single Ru atom on suspended pristine single-layer h-BN, 4% biaxial tension applied by HSE06+rVV10 on r²SCAN+rVV10 geometries (remark: the same calculation in r2SCAN+rVV10 missed its lab check) → maximum binding energy over all sites, relative to the free atom (positive = bound) 1.17 eV, ETS (through-sheet penetration, free atom = 0) 3.61 eV
the reaction AlH2F* → AlHF* + H* on Al/Ir-terminated IrAl(110) by r²SCAN+rVV10//rev-vdW-DF2 (remark: this method puts whole depositions too far uphill; a bond is so stretched that an adsorbate may be little more than its pieces) → reaction energy E_rxn, non-interacting separate adsorbates -0.21 eV
isolated system of one neutral lithium atom and one neutral fluorine atom, lowest state found, referenced to the free atoms by scalar-relativistic ωB97M-V (remark: not checked against measurements) → interatomic potential at 0.25 Å 433.3 eV, interatomic potential at 0.3 Å 285.3 eV, interatomic potential at 0.35 Å 196.2 eV, interatomic potential at 0.4 Å 140.6 eV, interatomic potential at 0.45 Å 105.1 eV, interatomic potential at 0.5 Å 81.58 eV
α-Al2O3, C atom occupying an O lattice site, charge 0, spin 1, about C2 symmetry, nucleus: O with 4 Al at 1.85 to 2.06 Å, 2.6 Å from the atom with the most spin, mean of 2 alike by HSE06 → l = 1 component of the spin population in the atom's PAW sphere 0.044 electrons
butanal adsorbed on amorphous SiO2 with 4.1 Si-CH3 per nm², coverage 0.69 per nm², reacted: C5H11O (with CH3 from the surface, on Si) by r²SCAN+rVV10 (remark: not checked against measurements; one small patch, and a learned potential made the glass; other products may be lower) → energy of reactive adsorption from the gas phase, negative for exothermic adsorption -1.97 eV
interfacial fluorine interstitial in coincidence-matched CoSi2(111)/Ti(0001) with the CoSi2 slab terminated by Si, Γ = 1/0.86 atoms/nm², 7:12 interface supercell, twisted by 10.9°, Ti lattice strained -2.2% and -2.2% by r2SCAN (remark: not checked against measurements; an idealized interface, with no sites tried inside the Ti; the partner has distorted; the host has moments that may be an artifact; the interface was relaxed in a higher electronic state) → segregation energy of the most favorable segregation site, with respect to an interstitial site in bulk CoSi2 (negative for binding) -4.56 eV
amorphous Si3N4, surface groups: 4.3 NH2/nm² + 4.3 NH/nm², tricarbonyl(trimethylenemethane)ruthenium adsorbed on a full inhibitor layer of methanesulfonic acid (bound by MeSO3H + NH2* → CH3SO3* + NH3; 3.4 per nm²), 1.16 nm² supercell by ωB97M-V//r²SCAN+rVV10 (remark: not checked against measurements; one patch of a glass that a learned potential made; the slab has a lower form) → adsorption energy for molecular (undissociated) adsorption, negative if favourable -0.74 eV
intermediate in the gas-phase ligand metathesis Al(CH3)2Cl + Al(C2H5)3 → Al(C2H5)(CH3)2 + Al(C2H5)2Cl, spin singlet, original and newly formed bonds coexisting by ωB97M-V//ωB97X-D3(BJ) (remark: not checked against measurements) → relative enthalpy ΔH at 298 K (isolated reactants taken as zero) -100.4 kJ/mol
Zr_Hf at the 180° domain wall on (010) in polar orthorhombic HfO2 (space group Pca2_1), with the tetragonal pattern reversed and the polar layers in register, which is locally Pbca, at +1% biaxial strain across the polar axis, charge 0, defect at (0, 0, 0) of the non-polar parent's cell, one defect per 53 Å² of wall by PBEsol on r²SCAN+rVV10 geometries (remark: not checked against measurements) → energy of attraction between the defect and the domain wall (negative if they repel) 0.001 eV, magnitude of the energy change of the defect from one domain to the other 0.000 eV
gas-phase reaction e + CoF2(NH2) → NH2⁺ + CoF2 + 2e by PBE0-D3(BJ)//ωB97X-D3(BJ) (remark: not checked against measurements) → 0 K thermochemical threshold energy 12.75 eV
aqueous oxidation of the Ge-Ge bond of GeH(SiH3)2-GeH3 (a cluster model of SiGe) by HO2⁻, 1 M etchant plus 3 more explicit water molecules, one-step oxidation channel, not the lowest channel identified by ωB97M-V/C-PCM//B3LYP-D4 (remark: this method missed its lab check; ωB97M-V's barriers for Ge and SiGe are far above those from measured etch rates) → largest free energy barrier at 25 °C measured from the reactants or any preceding minimum 108.9 kJ/mol
isolated system of one neutral lithium atom and one neutral hafnium atom, lowest electronic state obtained, classical binary collision, repulsive part of the potential only, energy in the centre-of-mass frame by scalar-relativistic PBE0 (remark: not checked against measurements) → diffusion cross section at 100 eV 2.13 Å², diffusion cross section at 300 eV 1.13 Å², diffusion cross section at 1000 eV 0.507 Å², diffusion cross section at 3000 eV 0.215 Å²